{"compound": "PtBe₅", "space_group": "#216", "system": "at a temperature of 600 K", "method": "r2SCAN meta-GGA", "Λ_median of heat-carrying phonons [nm]": 21, "median group velocity of heat-carrying phonons [km/s]": 3.4, "median heat-carrier lifetime [ps]": 7.7}
{"compound": "NbSn₂", "space_group": "#70", "system": "at a temperature of 300 K", "method": "r2SCAN meta-GGA", "Λ_median of heat-carrying phonons [nm]": 37, "median group velocity of heat-carrying phonons [km/s]": 2.3, "median heat-carrier lifetime [ps]": 15}
{"compound": "BaIn₂Se₄", "space_group": "#97", "system": "at a temperature of 600 K", "method": "r2SCAN+rVV10", "Λ_median of heat-carrying phonons [nm]": 11, "median group velocity of heat-carrying phonons [km/s]": 1.7, "median heat-carrier lifetime [ps]": 6.4}
{"compound": "Cu2SiSeS2", "space_group": "Imm2", "system": "at 300 K", "method": "r2SCAN meta-GGA", "Λ_median of heat-carrying phonons [nm]": 150, "median group velocity of heat-carrying phonons [km/s]": 2.6, "median heat-carrier lifetime [ps]": 43}
{"compound": "La₄FeGa₃O₁₂", "space_group": "#2", "system": "at a temperature of 300 K", "method": "r2SCAN+U", "Λ_median of heat-carrying phonons [nm]": 38, "median group velocity of heat-carrying phonons [km/s]": 3.0, "median heat-carrier lifetime [ps]": 12}
{"compound": "Ca2MgFe(CO3)4", "space_group": "P-1", "system": "at 300 K", "method": "r2SCAN+U", "Λ_median of heat-carrying phonons [nm]": 15, "median group velocity of heat-carrying phonons [km/s]": 3.6, "median heat-carrier lifetime [ps]": 3.6}
{"compound": "Bi₂TeS₂", "space_group": "#160", "system": "at a temperature of 300 K", "method": "r2SCAN+rVV10", "Λ_median of heat-carrying phonons [nm]": 41, "median group velocity of heat-carrying phonons [km/s]": 1.4, "median heat-carrier lifetime [ps]": 23}
{"compound": "MnB₄O₇", "space_group": "#63", "system": "at a temperature of 600 K", "method": "r2SCAN+U", "Λ_median of heat-carrying phonons [nm]": 35, "median group velocity of heat-carrying phonons [km/s]": 5.2, "median heat-carrier lifetime [ps]": 6.1}
{"compound": "ZnIn₂SnAs₄", "space_group": "#121", "system": "at a temperature of 300 K", "method": "r2SCAN+rVV10", "Λ_median of heat-carrying phonons [nm]": 320, "median group velocity of heat-carrying phonons [km/s]": 2.3, "median heat-carrier lifetime [ps]": 130}
{"compound": "Hf₂TiNi₂Rh₂As₄", "space_group": "#6", "system": "at a temperature of 300 K", "method": "r2SCAN meta-GGA", "Λ_median of heat-carrying phonons [nm]": 52, "median group velocity of heat-carrying phonons [km/s]": 2.4, "median heat-carrier lifetime [ps]": 18}
{"compound": "Li4Al3Ge3O12Cl", "space_group": "P-43n", "system": "at 600 K", "method": "r2SCAN meta-GGA", "Λ_median of heat-carrying phonons [nm]": 33, "median group velocity of heat-carrying phonons [km/s]": 2.9, "median heat-carrier lifetime [ps]": 11}
{"compound": "HoSeF", "space_group": "Pnma", "system": "at 300 K", "method": "r2SCAN meta-GGA", "Λ_median of heat-carrying phonons [nm]": 26, "median group velocity of heat-carrying phonons [km/s]": 2.0, "median heat-carrier lifetime [ps]": 12}